| compound | space group | system | measured | theory | remark | surface energy [J/m²] |
|---|---|---|---|---|---|---|
| Sb3AsTe6 | P21/m | (20-5) surface | - | r²SCAN | may be polar | 0.09 |
| intermetallic ScNi4Zn(210) | F-43m | without spin polarization | - | RPBE | - | 1.75 |
| Mn2Pd7Au3 | Fmmm | (012) surface | - | r²SCAN | - | 1.48 |
| Ti2Ta3Mo4 | I4/mmm | (110) surface | - | r²SCAN | - | 2.49 |
| copper zinc gallium telluride CuZn2GaTe4 | I-42m | (101)-oriented surface | - | r²SCAN | - | 0.44 |
| Zn3Al2SeS5(11-23) | R3 | - | - | r²SCAN | - | 0.58 |
| titanium rhodium germanide TiRhGe | Pnma | (112)-oriented surface | - | r²SCAN | - | 1.76 |
| Mg2GeS4 | Pnma | (121) surface | - | r²SCAN | - | 0.53 |
| 4H hexagonal Ag(20-23) | - | - | Ag (Fm-3m): mean surface energy = 1.1 J/m² (solid-vapour, at the melting point) | r²SCAN | - | 0.99 |
| AgCuZnSnTe4 | I-4 | (121) surface | - | r²SCAN | - | 0.35 |
| titanium aluminum germanide Ti2AlGe3 | Amm2 | (113)-oriented surface | - | r²SCAN | - | 1.38 |
| Hf3IrN | Cmcm | (023) surface | - | r²SCAN | - | 2.25 |
| TiGe2O6 | C2/c | (100) surface | - | r²SCAN | - | 0.66 |
| barium yttrium chloride BaYCl5 | C2/c | (131)-oriented surface | - | r²SCAN | - | 0.27 |
| Sc2BiO | P4/nmm | (001) surface | - | r2SCAN+rVV10 | - | 0.72 |
| tungsten cobalt silicide WCoSi | Pnma | (012)-oriented surface | - | r²SCAN | - | 2.64 |
| Bi4As3S(100) | Pm | - | - | r2SCAN+rVV10 | - | 0.41 |
| HfSi2O6(001) | P42/mnm | - | - | r²SCAN | - | 0.46 |
| Sn3SbSe6(10-2) | P21/m | - | - | r2SCAN+rVV10 | - | 0.20 |
| barium calcium gallium oxide BaCaGa4O8 | Imm2 | (211)-oriented surface | - | r²SCAN | - | 1.26 |
| intermetallic YTl2(110) | Cmmm | - | - | r²SCAN | - | 0.81 |
| B2 ScRh(211) | Pm-3m | - | - | r2SCAN+rVV10 | - | 2.23 |
| sodium magnesium bromide Na2MgBr4 | Pbam | (011)-oriented surface | - | r2SCAN+rVV10 | - | 0.33 |
| zirconium cobalt nitride Zr6Co2N | P21/c | (10-4)-oriented surface, without spin polarization | - | r²SCAN | - | 1.86 |
| zinc-blende BP | F-43m | (100) surface | - | r²SCAN | may be polar | 2.43 |
| Ag2Ga2Te3Se(101) | C2 | - | - | r2SCAN+rVV10 | - | 0.43 |
| intermetallic InSn3Bi(101) | P21/m | - | - | RPBE | - | 0.16 |
| intermetallic Hf4TaRu5(001) | P4/mmm | - | - | r²SCAN | - | 2.67 |
| Nb6Fe7 μ phase(10-11) | - | - | - | r²SCAN | - | 2.66 |
| Mo2Co3Si Laves phase(10-13) | - | without spin polarization | - | PBEsol | - | 3.07 |
| lithium magnesium tin sulfide Li2MgSnS4 | Pmn21 | (230)-oriented surface | - | r²SCAN | - | 0.37 |
| Be2Ge2AsP3(100) | C2 | - | - | r2SCAN+rVV10 | - | 1.32 |